Relaxed structures from a DFT study of these cases:
- P on Si's site with added H near the interface of HfO2 on Si(001)
- P on Si's site near the interface of HfO2 on Si(001)

They can include metastable forms and reference structures, such as a clean host or a free molecule. Learned potentials proposed many of the starting structures, and made any amorphous part.

A periodic cell (H5Hf39O90PSi103, charge -2), relaxed in HSE06:
238
Lattice="10.8885 0 0 0 10.8885 0 -0.3885 -0.5417 31.6355" pbc="T T T"
O 6.597 9.643 0.072
O 1.43 9.385 0.166
O 1.247 4.158 0.316
Si 7.7 8.417 0.41
Si 0.227 10.476 0.396
Si 2.445 3.065 0.568
Si 5.534 10.818 0.561
Si 5.908 4.961 0.736
Si 0.031 5.2 0.659
Si 2.492 8.264 0.708
Si 7.544 3.192 0.805
Si 1.279 1.315 1.704
Si 9.414 9.474 1.72
Si 4.049 4.09 1.935
Si 6.755 6.805 1.902
Si 4.023 9.554 1.901
Si 6.683 1.38 1.988
Si 9.381 4.055 1.98
Si 1.22 6.769 1.957
Si 2.614 0.028 3.2
Si 8.135 -0.024 3.181
Si 10.793 2.613 3.182
Si 5.347 8.14 3.244
Si 10.71 8.151 3.22
Si 5.292 2.68 3.338
Si 2.656 5.448 3.266
Si 8.107 5.495 3.323
Si 1.267 4.029 4.547
Si 1.228 9.526 4.542
Si 9.448 1.309 4.598
Si 6.697 4.083 4.611
Si 3.975 6.811 4.632
Si 6.741 9.515 4.554
Si 3.941 1.325 4.655
Si 9.451 6.816 4.677
Si 5.357 -0.043 5.94
Si 8.071 2.692 5.937
Si -0.067 5.402 5.947
Si 2.58 8.168 5.94
Si 10.784 -0.039 5.962
Si 2.598 2.708 5.971
Si 5.323 5.42 5.97
Si 8.053 8.17 5.971
Si 1.249 1.336 7.303
Si 6.701 1.333 7.313
Si 9.441 4.048 7.295
Si 3.961 4.062 7.344
Si 1.262 6.774 7.331
Si 6.69 6.786 7.295
Si 3.97 9.501 7.293
Si 9.415 9.506 7.337
Si 2.616 -0.014 8.643
Si 8.061 5.42 8.62
Si 5.298 8.104 8.64
Si 8.051 -0.027 8.692
Si -0.082 2.698 8.66
Si 5.327 2.681 8.685
Si 2.606 5.417 8.72
Si 10.766 8.13 8.685
Si 3.937 1.325 10.048
Si 9.459 1.346 10.006
Si 6.707 4.082 9.993
Si 9.398 6.743 10.024
Si 1.269 9.512 10.002
Si 6.639 9.46 9.987
Si 1.256 4.026 10.084
Si 3.977 6.774 10.071
Si 5.258 -0.108 11.345
Si 8.11 2.743 11.3
Si 7.979 8.083 11.338
Si -0.055 0.002 11.373
Si -0.135 5.395 11.405
Si 5.347 5.388 11.408
Si 2.599 8.167 11.389
Si 2.634 2.686 11.485
Si 6.731 1.295 12.456
Si 9.393 9.474 12.554
Si 1.228 6.796 12.706
Si 9.393 4.05 12.8
Si 3.971 4.116 12.838
Si 6.649 6.751 12.798
Si 3.9 9.503 12.835
Si 1.264 1.322 12.866
H 5.907 2.026 13.487
Si 8.034 -0.011 13.769
Si 10.649 8.105 13.913
Si 2.601 5.476 14.092
Si -0.101 2.735 14.19
Si 7.969 5.352 14.176
Si 5.223 8.068 14.153
Si 2.573 -0.044 14.307
P 4.641 3.118 14.727
Si 6.635 9.641 15.13
Si 9.217 1.32 15.26
Si 9.424 6.761 15.372
Si 1.062 9.382 15.353
Si 1.355 4.101 15.521
Si 6.492 4.084 15.563
Si 3.898 6.711 15.653
Si 8.083 8.371 16.388
Si 3.228 0.665 16.502
Si 10.312 10.598 16.508
Si 1.942 7.629 16.622
Si 7.58 2.3 16.657
Si 0.312 5.866 16.663
Si 5.448 -0.031 16.764
Si 3.018 2.997 16.884
Si 5.181 5.236 17.145
O 6.519 1.158 17.224
O 9.156 9.496 17.167
O 7.006 7.643 17.317
O 4.134 4.031 17.714
H 8.288 2.856 17.84
O 10.564 0.429 17.973
H 2.09 8.078 18.026
O 5.217 9.801 18.037
O -0.081 5.438 18.173
O 2.336 2.684 18.437
O 5.761 5.823 18.572
Hf 5.992 8.027 19.011
Hf 1.029 1.413 19.326
Hf 9.22 10.239 19.267
O 7.74 8.961 19.413
O 3.886 7.923 19.554
Hf 3.643 10.037 19.572
O 1.61 10.298 19.553
O 10.552 2.821 19.728
O 8.029 0.88 19.832
O 4.257 1.109 19.877
Hf 10.082 4.85 19.902
O 8.556 6.165 19.858
O 5.907 3.045 20.024
Hf 3.844 3.242 20.039
O 10.114 8.754 20.268
Hf 6.793 5 20.421
O 8.46 3.773 20.548
O 2.436 4.647 20.485
O 5.44 9.8 20.605
O 10.453 0.391 20.729
Hf 6.18 0.989 20.702
O 6.504 7.193 20.794
O 2.024 1.996 21.015
O 4.778 5.113 21.014
Hf 3.299 6.649 21.089
Hf 8.39 7.864 21.163
Hf 9.199 2.02 21.277
Hf 0.835 9.593 21.414
O 0.278 5.262 21.513
O 1.471 7.649 21.563
O 2.917 10.122 21.565
O 7.613 9.853 21.879
O 7.317 1.955 22.12
O 3.949 2.942 22.163
Hf 1.636 3.807 22.233
O 4.36 7.697 22.308
O 9.09 6.334 22.427
O -0.267 2.809 22.518
O 6.856 4.949 22.467
O 5.233 0.559 22.597
Hf 3.193 0.922 22.633
Hf 5.679 9.103 22.653
O 10.107 8.706 22.811
O 2.999 5.454 22.914
Hf 0.113 6.754 22.963
Hf 4.964 4.525 23.153
O 0.993 -0.299 23.258
O 7.375 7.961 23.283
O 9.16 0.764 23.418
O 1.994 2.235 23.629
Hf 8.576 9.74 23.694
Hf 0.166 1.47 24.033
Hf 6.773 1.502 24.015
O 0.822 5.035 24.032
Hf 7.773 6.007 23.996
O 5.951 3.238 24.317
O 1.587 7.708 24.327
O 3.281 -0.244 24.411
O 6.598 10.374 24.388
O 5.668 5.978 24.496
O 4.943 8.566 24.716
O 9.889 6.64 24.83
Hf 2.577 5.969 24.903
O 3.617 4.215 25.062
Hf 1.623 9.595 25.148
O 8.499 4.404 25.194
O 0.188 2.84 25.503
O 5.101 1.357 25.577
Hf 10.461 4.785 25.73
O 8.778 9.588 25.694
O 0.711 0.405 25.76
O 7.928 1.502 25.76
Hf 4.793 10.276 25.78
O 7.596 6.992 25.871
Hf 5.619 7.247 26.071
Hf 4.322 2.98 26.389
O 1.366 5.596 26.506
O 3.607 6.789 26.483
Hf 9.367 7.756 26.538
O 0.289 8.731 26.676
O 3.05 9.446 26.664
Hf 7.75 3.28 26.826
O 5.887 4.165 26.88
O 6.175 9.191 27.022
Hf 7.972 -0.121 27.279
Hf 0.439 1.811 27.314
O 2.453 2.674 27.332
O 9.734 3.367 27.334
O 9.879 5.978 27.499
O 9.797 0.466 27.841
O 4.448 0.32 27.92
O 7.107 1.719 28.038
Hf 2.238 6.572 28.065
O 6.001 6.744 28.136
O 8.87 8.873 28.203
O 1.406 0.179 28.505
Hf -0.115 9.692 28.645
Hf 3.06 9.867 28.599
O 4.682 2.941 28.747
O 7.785 4.347 28.712
O 3.611 5.257 28.706
Hf 5.794 4.872 28.863
O 1.621 8.386 28.899
Hf 10.028 4.592 29.002
O 6.934 -0.441 29.131
O 0.476 2.929 29.075
Hf 2.449 3.569 29.16
O 1.143 5.302 29.173
Hf 6.37 8.498 29.157
Hf 5.603 1.151 29.253
O 4.428 8.657 29.388
O 7.487 7.409 30.509
O 10.255 10.192 30.515
O 2.748 2.399 30.745
O 5.417 4.808 30.806
O 4.72 0.234 30.869
O 9.792 5.066 30.923
H 7.393 2.275 30.986
H 2.748 7.038 31.19

A periodic cell (H5Hf39O90PSi103, charge -1, net moment 1 μB), relaxed in HSE06:
238
Lattice="10.8885 0 0 0 10.8885 0 -0.3885 -0.5417 31.6355" pbc="T T T"
O 1.345 9.332 0.179
O 1.202 4.12 0.296
Si 7.642 8.368 0.389
Si 0.18 10.465 0.413
Si 5.37 10.696 0.444
Si 2.423 3.055 0.554
Si 5.846 4.951 0.741
Si -0.001 5.166 0.669
Si 2.403 8.206 0.715
Si 7.459 3.161 0.766
Si 1.255 1.294 1.693
Si 9.339 9.456 1.696
Si 6.553 1.31 1.857
Si 9.323 4.007 1.943
Si 3.993 4.079 1.943
Si 6.711 6.776 1.906
Si 3.943 9.484 1.899
Si 1.155 6.724 1.986
Si 8.032 -0.046 3.118
Si 2.566 -0.004 3.192
Si 10.745 2.579 3.155
Si 5.297 8.1 3.24
Si 10.637 8.127 3.207
Si 5.236 2.626 3.29
Si 2.604 5.419 3.282
Si 8.067 5.451 3.304
Si 9.375 1.274 4.547
Si 1.211 3.991 4.537
Si 1.171 9.494 4.525
Si 6.685 9.489 4.533
Si 3.899 1.286 4.64
Si 6.649 4.029 4.575
Si 3.929 6.777 4.634
Si 9.4 6.778 4.667
Si 5.311 -0.076 5.921
Si 10.716 -0.066 5.919
Si 2.553 2.671 5.944
Si 8.03 2.656 5.905
Si 5.283 5.376 5.94
Si 10.778 5.372 5.928
Si 2.533 8.139 5.92
Si 8.003 8.139 5.942
Si 1.196 1.302 7.263
Si 6.662 1.298 7.282
Si 3.92 4.026 7.315
Si 9.398 4.015 7.266
Si 1.223 6.741 7.309
Si 6.648 6.748 7.265
Si 3.931 9.461 7.274
Si 9.372 9.471 7.307
Si 8.011 -0.059 8.649
Si 2.569 -0.046 8.589
Si 5.295 2.651 8.638
Si 10.768 2.67 8.614
Si 8.027 5.395 8.581
Si 5.265 8.06 8.609
Si 10.727 8.095 8.645
Si 2.574 5.389 8.681
Si 6.681 4.047 9.948
Si 3.907 1.284 9.982
Si 9.424 1.314 9.951
Si 1.209 4.014 10.04
Si 3.948 6.73 10.045
Si 9.364 6.713 9.991
Si 6.616 9.418 9.952
Si 1.235 9.478 9.955
Si 8.098 2.723 11.244
Si 5.235 -0.132 11.279
Si -0.108 -0.04 11.3
Si 7.956 8.045 11.311
Si 2.569 8.132 11.332
Si 2.576 2.624 11.391
Si 5.338 5.346 11.372
Si 10.723 5.385 11.375
Si 6.714 1.273 12.387
Si 9.371 9.447 12.533
Si 3.891 4.062 12.735
Si 1.207 6.787 12.68
Si 1.186 1.304 12.77
Si 9.366 4.031 12.767
Si 6.622 6.721 12.775
Si 3.893 9.462 12.76
H 5.934 2.076 13.363
Si 8.016 -0.017 13.733
Si 10.672 8.132 13.927
Si -0.115 2.719 14.148
Si 2.581 5.45 14.054
Si 5.207 8.052 14.121
Si 2.544 -0.038 14.152
Si 7.964 5.348 14.158
P 4.65 3.236 14.716
Si 6.675 9.584 15.099
Si 9.23 1.294 15.226
Si 9.435 6.756 15.385
Si 1.105 9.415 15.4
Si 1.32 4.104 15.498
Si 3.878 1.29 15.635
Si 6.545 4.07 15.642
Si 3.896 6.682 15.612
Si 8.099 8.357 16.407
Si 10.311 -0.282 16.529
Si 1.962 7.604 16.619
Si 5.553 -0.025 16.7
Si 7.659 2.27 16.68
Si 0.305 5.86 16.686
Si 2.931 3.023 16.911
Si 5.136 5.229 17.162
O 9.168 9.494 17.18
O 6.628 1.104 17.266
O 6.968 7.696 17.327
O 4.053 4.034 17.713
H 8.368 2.849 17.851
O 4.99 9.922 17.937
O 10.572 0.444 17.99
H 2.163 8.033 18.022
O -0.062 5.423 18.199
O 2.335 2.444 18.348
O 5.721 5.83 18.573
Hf 5.974 8.037 19.038
Hf 9.21 10.262 19.289
Hf 0.978 1.435 19.437
O 7.719 9 19.409
O 1.668 10.343 19.518
O 3.901 7.942 19.578
Hf 3.673 10.043 19.693
O 10.54 2.86 19.777
O 8.055 0.919 19.887
O 4.299 1.113 19.921
O 8.563 6.178 19.861
Hf 10.094 4.883 19.955
O 5.939 3.054 20.054
Hf 3.889 3.224 20.135
O 10.108 8.786 20.289
O 2.46 4.619 20.491
Hf 6.812 5.003 20.464
O 8.481 3.804 20.64
O 5.488 9.794 20.609
O 10.469 0.409 20.76
Hf 6.211 0.984 20.767
O 6.515 7.179 20.768
O 2.052 2.012 21.056
O 4.796 5.112 21.052
Hf 3.328 6.664 21.136
Hf 8.386 7.888 21.181
Hf 9.198 2.04 21.367
O 0.322 5.301 21.541
Hf 0.842 9.615 21.46
O 1.501 7.681 21.572
O 2.927 10.118 21.613
O 7.637 9.887 21.889
O 7.309 1.971 22.196
O 3.992 2.94 22.211
Hf 1.659 3.842 22.279
O 4.402 7.727 22.326
O 9.125 6.378 22.429
O 6.88 4.96 22.508
O 5.23 0.523 22.633
O -0.235 2.849 22.552
Hf 3.184 0.913 22.721
Hf 5.709 9.146 22.737
O 10.173 8.759 22.835
O 3.022 5.491 22.932
Hf 0.149 6.793 22.996
Hf 4.983 4.562 23.208
O 1.061 -0.217 23.255
O 7.413 7.986 23.268
O 9.222 0.791 23.402
O 2.027 2.287 23.674
Hf 8.616 9.78 23.72
Hf 7.827 6.031 24.028
Hf 0.2 1.512 24.08
Hf 6.771 1.516 24.105
O 0.861 5.077 24.064
O 1.624 7.766 24.343
O 5.897 3.247 24.401
O 6.673 10.387 24.397
O 3.305 -0.217 24.481
O 5.73 6.011 24.521
O 9.932 6.675 24.845
O 4.982 8.616 24.757
Hf 2.606 6.037 24.951
O 3.649 4.29 25.08
O 8.546 4.436 25.234
Hf 1.659 9.617 25.254
O 0.247 2.886 25.541
O 5.15 1.339 25.632
O 8.842 9.63 25.712
O 0.73 0.436 25.784
O 7.979 1.538 25.776
Hf 10.519 4.831 25.775
O 7.657 7.056 25.855
Hf 4.776 10.286 25.898
Hf 5.684 7.278 26.102
Hf 4.405 3.034 26.368
O 3.665 6.861 26.49
O 1.418 5.698 26.555
Hf 9.419 7.793 26.574
O 0.34 8.755 26.715
O 3.049 9.525 26.779
Hf 7.827 3.298 26.887
O 5.965 4.184 26.908
O 6.224 9.206 27.055
Hf 8.024 -0.126 27.332
O 2.539 2.712 27.334
Hf 0.504 1.848 27.356
O 9.806 3.413 27.371
O 9.91 6.016 27.522
O 9.838 0.519 27.864
O 4.516 0.311 27.965
O 7.134 1.703 28.056
Hf 2.37 6.681 28.132
O 6.121 6.736 28.12
O 8.92 8.925 28.217
O 1.451 0.236 28.546
O 3.706 5.285 28.675
Hf -0.056 9.744 28.69
O 4.757 2.948 28.776
O 7.844 4.334 28.754
Hf 3.13 9.944 28.81
Hf 5.872 4.887 28.9
Hf 10.136 4.647 29.034
O 1.645 8.474 28.981
O 0.567 2.992 29.085
O 6.944 -0.453 29.194
Hf 2.543 3.617 29.16
O 1.24 5.374 29.189
O 4.357 8.425 29.226
Hf 6.344 8.478 29.193
Hf 5.655 1.164 29.294
O 7.477 7.354 30.492
O 10.249 10.237 30.528
O 4.448 -0.047 30.658
O 2.788 2.429 30.75
O 5.382 4.834 30.815
H 7.277 2.283 30.918
O 9.809 5.103 30.928
H 2.665 6.992 31.191
O 6.086 9 31.582

A periodic cell (H4Hf39O90PSi103, charge +1), relaxed in r2SCAN:
237
Lattice="10.8885 0 0 0 10.8885 0 -0.3885 -0.5417 31.6355" pbc="T T T"
O 1.333 9.343 0.156
O 1.199 4.143 0.273
Si 7.646 8.38 0.378
Si 0.167 10.477 0.394
Si 5.367 10.709 0.42
Si 2.415 3.071 0.533
Si 10.876 5.186 0.644
Si 7.453 3.175 0.726
Si 5.836 4.969 0.714
Si 2.398 8.214 0.678
Si 1.243 1.311 1.668
Si 9.332 9.475 1.688
Si 6.54 1.336 1.835
Si 9.309 4.023 1.915
Si 3.983 4.102 1.921
Si 6.701 6.791 1.887
Si 3.933 9.498 1.868
Si 1.146 6.744 1.962
Si 8.018 -0.021 3.101
Si 10.732 2.599 3.133
Si 2.556 0.012 3.165
Si 5.287 8.121 3.217
Si 10.633 8.149 3.193
Si 5.223 2.655 3.279
Si 2.593 5.439 3.264
Si 8.057 5.468 3.285
Si 9.359 1.302 4.53
Si 1.195 4.012 4.519
Si 1.162 9.521 4.511
Si 6.669 9.513 4.516
Si 3.876 1.31 4.62
Si 6.635 4.063 4.568
Si 3.917 6.803 4.613
Si 9.386 6.801 4.646
Si 5.293 -0.049 5.91
Si 10.701 -0.039 5.913
Si 2.524 2.691 5.944
Si 8.013 2.687 5.899
Si 5.274 5.417 5.945
Si 10.763 5.395 5.917
Si 2.523 8.165 5.911
Si 7.989 8.167 5.934
Si 1.159 1.329 7.284
Si 6.643 1.328 7.273
Si 9.377 4.049 7.263
Si 3.902 4.052 7.298
Si 1.205 6.771 7.295
Si 6.636 6.8 7.284
Si 3.912 9.494 7.269
Si 9.353 9.502 7.304
Si 2.546 -0.03 8.606
Si 5.276 2.684 8.64
Si 8.021 5.432 8.6
Si 5.256 8.133 8.649
Si 10.712 8.127 8.648
Si 7.988 -0.026 8.661
Si 10.713 2.699 8.654
Si 2.56 5.415 8.672
Si 3.885 1.319 9.986
Si 9.35 1.345 10.013
Si 1.19 4.049 10.034
Si 6.659 4.084 9.95
Si 3.928 6.765 10.036
Si 9.357 6.758 10.013
Si 1.208 9.497 9.976
Si 6.607 9.5 10.018
Si -0.138 -0.014 11.327
Si 8.01 2.771 11.337
Si 5.205 -0.035 11.372
Si 2.547 2.656 11.389
Si 5.325 5.393 11.37
Si 10.725 5.413 11.395
Si 2.555 8.145 11.354
Si 7.949 8.094 11.352
Si 6.578 1.427 12.609
Si 9.351 9.497 12.587
Si 3.944 4.027 12.713
Si 1.246 6.764 12.72
Si 1.18 1.32 12.78
Si 9.367 4.064 12.781
Si 6.623 6.74 12.796
Si 3.876 9.473 12.777
Si 7.981 0.054 13.821
Si 10.69 8.144 13.965
P 5.273 2.692 14.102
Si 2.655 5.405 14.104
Si 5.215 8.084 14.137
Si 2.539 -0.033 14.16
Si -0.135 2.727 14.155
Si 7.993 5.375 14.178
Si 6.681 9.588 15.149
Si 9.247 1.321 15.305
Si 9.456 6.761 15.425
Si 1.126 9.425 15.44
Si 3.97 1.324 15.515
Si 1.29 4.095 15.5
Si 6.573 4.012 15.568
Si 3.917 6.733 15.639
Si 8.103 8.341 16.445
Si 10.326 10.598 16.567
Si 5.556 -0.011 16.73
Si 0.333 5.865 16.724
Si 1.979 7.618 16.667
Si 7.674 2.291 16.767
Si 2.883 2.966 16.853
Si 5.105 5.201 17.096
O 9.179 9.478 17.191
O 6.628 1.117 17.308
O 6.949 7.656 17.317
O 3.995 4.014 17.531
H 8.328 2.921 17.941
O 4.959 9.921 17.922
O 10.579 0.422 18.022
H 2.172 8.034 18.073
O 2.317 2.233 18.183
O -0.001 5.402 18.228
O 5.734 5.725 18.504
Hf 5.974 7.996 19.053
Hf 9.235 10.226 19.317
O 7.726 8.972 19.391
Hf 1.005 1.393 19.463
O 1.672 10.284 19.532
O 3.913 7.884 19.564
Hf 3.677 10.004 19.699
O 10.585 2.835 19.772
O 8.588 6.136 19.834
O 8.095 0.901 19.865
O 4.349 1.059 19.924
O 6.001 3.007 20.025
Hf 10.127 4.851 19.981
Hf 3.977 3.163 20.257
O 10.122 8.733 20.304
O 2.503 4.547 20.478
Hf 6.85 4.938 20.453
O 5.504 9.707 20.588
O 8.525 3.769 20.673
O 6.529 7.107 20.733
O 10.495 0.372 20.779
Hf 6.265 0.871 20.773
O 2.112 1.973 21.054
O 4.835 5.05 21.06
Hf 3.347 6.611 21.139
Hf 8.396 7.842 21.169
Hf 9.221 1.998 21.39
O 0.37 5.281 21.542
Hf 0.87 9.575 21.479
O 1.538 7.644 21.575
O 2.963 10.065 21.625
O 7.637 9.902 21.867
O 7.317 1.926 22.181
O 4.08 2.865 22.262
Hf 1.673 3.812 22.289
O 4.437 7.668 22.318
O 9.158 6.35 22.406
O 6.923 4.94 22.497
O 5.251 0.444 22.633
O -0.209 2.826 22.551
Hf 3.206 0.852 22.756
Hf 5.711 9.112 22.759
O 3.052 5.433 22.931
O 10.206 8.742 22.851
Hf 0.179 6.77 23.003
Hf 5.041 4.533 23.239
O 7.435 7.967 23.229
O 1.098 -0.234 23.25
O 9.244 0.771 23.386
O 2.053 2.262 23.675
Hf 8.637 9.76 23.714
Hf 7.861 6.013 24.018
Hf 0.224 1.483 24.092
Hf 6.799 1.491 24.1
O 0.881 5.043 24.058
O 1.656 7.733 24.342
O 6.02 3.257 24.413
O 6.698 10.356 24.425
O 3.317 -0.256 24.494
O 5.751 6.003 24.51
O 4.988 8.596 24.748
O 9.952 6.661 24.834
Hf 2.636 5.995 24.953
O 3.689 4.245 25.092
O 8.567 4.426 25.21
Hf 1.673 9.575 25.277
O 0.272 2.865 25.541
O 5.14 1.338 25.58
O 8.891 9.623 25.699
O 0.743 0.402 25.792
O 8.019 1.518 25.757
Hf 10.536 4.807 25.77
O 7.672 7.057 25.833
Hf 4.8 10.278 25.899
Hf 5.696 7.262 26.099
Hf 4.402 2.996 26.413
O 1.43 5.666 26.547
O 3.681 6.84 26.486
Hf 9.43 7.776 26.573
O 0.372 8.708 26.736
Hf 7.816 3.295 26.844
O 3.073 9.492 26.789
O 5.957 4.195 26.897
O 6.249 9.204 27.045
Hf 8.033 -0.13 27.308
O 2.529 2.7 27.343
Hf 0.5 1.831 27.364
O 9.794 3.387 27.355
O 9.911 5.996 27.508
O 4.514 0.33 27.937
O 9.84 0.501 27.864
O 7.11 1.702 28.006
Hf 2.356 6.678 28.122
O 6.144 6.738 28.109
O 8.916 8.904 28.212
O 1.453 0.226 28.551
O 7.845 4.326 28.74
O 3.697 5.296 28.676
Hf -0.05 9.727 28.694
O 4.754 2.956 28.765
Hf 3.144 9.938 28.815
Hf 5.878 4.895 28.88
Hf 10.11 4.631 29.019
O 1.662 8.472 29.007
O 0.551 2.983 29.092
O 6.956 -0.439 29.188
Hf 2.527 3.629 29.156
O 1.22 5.377 29.182
O 4.399 8.444 29.237
Hf 6.383 8.484 29.175
Hf 5.657 1.17 29.275
O 7.5 7.356 30.489
O 10.218 10.247 30.516
O 4.437 -0.033 30.641
O 2.794 2.433 30.74
O 5.37 4.866 30.796
H 7.278 2.292 30.883
O 9.782 5.122 30.913
H 2.664 6.992 31.161
O 6.098 9.019 31.578

A periodic cell (H4Hf39O90PSi103, charge -1), relaxed in r2SCAN:
237
Lattice="10.8885 0 0 0 10.8885 0 -0.3885 -0.5417 31.6355" pbc="T T T"
O 1.372 9.384 0.146
O 1.212 4.175 0.273
Si 7.666 8.411 0.382
Si 0.182 10.493 0.385
Si 2.417 3.089 0.541
Si 5.415 10.759 0.452
Si -0.007 5.211 0.639
Si 7.479 3.2 0.736
Si 5.856 4.99 0.71
Si 2.429 8.25 0.678
Si 1.248 1.332 1.672
Si 9.358 9.496 1.695
Si 6.581 1.371 1.871
Si 4.001 4.124 1.914
Si 9.329 4.051 1.93
Si 1.165 6.775 1.949
Si 6.718 6.817 1.885
Si 3.963 9.534 1.872
Si 8.054 0.006 3.119
Si 10.75 2.627 3.147
Si 2.576 0.041 3.168
Si 5.309 8.151 3.222
Si 10.661 8.175 3.198
Si 5.247 2.693 3.289
Si 2.613 5.468 3.256
Si 8.074 5.5 3.292
Si 1.22 4.043 4.523
Si 1.185 9.549 4.518
Si 6.693 9.542 4.525
Si 3.899 1.346 4.622
Si 9.386 1.329 4.551
Si 6.655 4.098 4.58
Si 3.936 6.831 4.615
Si 9.408 6.831 4.65
Si 5.316 -0.011 5.914
Si 10.731 -0.012 5.928
Si 8.032 2.718 5.911
Si 10.786 5.426 5.923
Si 2.545 8.195 5.918
Si 8.016 8.198 5.943
Si 2.553 2.724 5.951
Si 5.295 5.451 5.955
Si 1.193 1.358 7.29
Si 6.665 1.359 7.29
Si 3.928 4.085 7.312
Si 9.402 4.079 7.269
Si 1.227 6.801 7.306
Si 6.657 6.836 7.291
Si 3.931 9.536 7.269
Si 9.378 9.532 7.317
Si 2.572 0.005 8.626
Si 8.044 5.464 8.603
Si 5.277 8.184 8.643
Si 8.019 0.006 8.677
Si 5.296 2.714 8.66
Si 10.746 2.726 8.651
Si 2.584 5.45 8.685
Si 10.737 8.159 8.665
Si 3.904 1.35 10.017
Si 9.398 1.375 10.02
Si 1.222 4.063 10.039
Si 6.689 4.119 9.957
Si 3.951 6.827 10.029
Si 9.378 6.787 10.023
Si 1.23 9.532 10.001
Si 6.615 9.544 10.027
Si 8.048 2.788 11.328
Si 5.335 5.45 11.343
Si 7.957 8.131 11.346
Si -0.099 0.027 11.367
Si 5.242 0.015 11.408
Si 2.576 2.697 11.427
Si -0.134 5.428 11.388
Si 2.588 8.194 11.379
Si 6.581 1.531 12.629
Si 9.342 9.536 12.586
Si 4.024 4.067 12.706
Si 1.271 6.775 12.71
Si 1.238 1.337 12.849
Si 9.401 4.08 12.778
Si 6.642 6.767 12.789
Si 3.891 9.537 12.82
Si 7.96 0.097 13.818
Si 10.654 8.115 13.916
P 5.224 2.699 14.074
Si 2.683 5.408 14.092
Si 5.226 8.103 14.134
Si -0.12 2.743 14.184
Si 8.003 5.378 14.16
Si 2.546 -0.039 14.28
Si 6.636 9.653 15.155
Si 9.233 1.336 15.324
Si 9.451 6.761 15.385
Si 1.067 9.382 15.365
Si 6.555 4.006 15.451
Si 1.358 4.077 15.515
Si 3.921 6.746 15.639
Si 3.239 0.675 16.436
Si 8.097 8.363 16.393
Si 10.328 10.587 16.543
Si 1.96 7.632 16.636
Si 7.585 2.299 16.725
Si 0.341 5.855 16.685
Si 5.445 -0.043 16.801
Si 2.903 2.924 16.974
Si 5.165 5.187 17.038
O 9.159 9.486 17.185
O 6.503 1.161 17.269
O 7.003 7.606 17.285
O 4.111 3.976 17.501
H 8.216 2.928 17.915
O 10.577 0.401 18.015
H 2.128 8.084 18.037
O 5.204 9.774 18.052
O -0.034 5.396 18.191
O 2.328 2.673 18.514
O 5.779 5.712 18.471
Hf 5.987 7.966 18.982
Hf 9.218 10.207 19.298
Hf 1.022 1.372 19.401
O 7.721 8.934 19.396
O 3.903 7.865 19.553
Hf 3.659 9.988 19.626
O 1.628 10.259 19.581
O 8.046 0.866 19.838
O 10.558 2.789 19.757
O 8.576 6.124 19.841
O 4.276 1.059 19.884
Hf 10.105 4.82 19.929
O 5.925 2.996 20.018
Hf 3.873 3.185 20.154
O 10.102 8.721 20.307
Hf 6.81 4.94 20.405
O 2.447 4.603 20.518
O 8.48 3.745 20.595
O 5.448 9.743 20.632
Hf 6.203 0.916 20.727
O 6.501 7.105 20.728
O 10.466 0.362 20.764
O 4.793 5.059 21.01
O 2.041 1.952 21.071
Hf 3.32 6.616 21.113
Hf 8.359 7.827 21.155
Hf 9.202 1.986 21.333
O 0.291 5.252 21.534
Hf 0.852 9.568 21.459
O 1.5 7.626 21.574
O 2.949 10.067 21.607
O 7.613 9.871 21.869
O 7.303 1.93 22.138
O 3.992 2.893 22.213
Hf 1.638 3.801 22.28
O 4.408 7.656 22.319
O 9.11 6.341 22.422
O -0.256 2.807 22.545
O 6.878 4.939 22.462
O 5.228 0.507 22.624
Hf 3.179 0.874 22.701
Hf 5.67 9.117 22.706
O 3.027 5.434 22.932
O 10.161 8.722 22.86
Hf 0.134 6.753 22.981
Hf 4.997 4.518 23.183
O 7.378 7.952 23.241
O 1.052 -0.267 23.261
O 9.187 0.755 23.394
O 2.012 2.243 23.677
Hf 8.595 9.736 23.695
Hf 6.777 1.487 24.043
O 0.845 5.03 24.045
Hf 7.8 6.002 23.995
Hf 0.182 1.465 24.068
O 1.621 7.716 24.339
O 5.996 3.247 24.351
O 6.632 10.356 24.416
O 3.29 -0.256 24.467
O 5.692 5.979 24.499
O 4.939 8.577 24.74
O 9.917 6.646 24.834
Hf 2.606 5.977 24.928
O 3.643 4.215 25.083
O 8.523 4.412 25.192
Hf 1.645 9.577 25.223
O 0.217 2.847 25.525
O 5.111 1.35 25.567
O 7.97 1.506 25.749
Hf 10.489 4.793 25.748
O 8.831 9.606 25.693
O 0.711 0.392 25.787
O 7.624 7.024 25.838
Hf 4.79 10.279 25.847
Hf 5.646 7.251 26.076
Hf 4.344 2.977 26.407
O 1.387 5.629 26.526
O 3.636 6.811 26.487
Hf 9.386 7.765 26.549
O 0.329 8.704 26.715
Hf 7.766 3.284 26.815
O 3.052 9.471 26.751
O 5.905 4.18 26.876
O 6.218 9.204 27.032
Hf 7.988 -0.127 27.283
Hf 0.452 1.819 27.343
O 2.472 2.685 27.341
O 9.742 3.37 27.343
O 9.876 5.984 27.499
O 4.475 0.337 27.914
O 9.803 0.481 27.852
O 7.088 1.712 28.006
Hf 2.278 6.637 28.088
O 6.077 6.742 28.11
O 8.876 8.884 28.207
O 1.417 0.208 28.536
O 7.8 4.337 28.722
O 3.635 5.288 28.689
Hf -0.089 9.708 28.667
Hf 3.105 9.912 28.732
O 4.704 2.956 28.757
Hf 5.825 4.891 28.858
Hf 10.044 4.613 29.005
O 1.636 8.44 28.968
O 0.493 2.961 29.087
O 6.936 -0.43 29.165
Hf 2.467 3.612 29.152
O 1.159 5.351 29.174
Hf 6.389 8.493 29.159
Hf 5.615 1.169 29.257
O 4.419 8.53 29.3
O 7.508 7.386 30.492
O 10.211 10.229 30.506
O 4.507 0.063 30.702
O 2.766 2.43 30.735
O 5.381 4.873 30.788
H 7.304 2.307 30.899
O 9.762 5.113 30.909
H 2.69 7.023 31.161
O 6.138 9.065 31.612
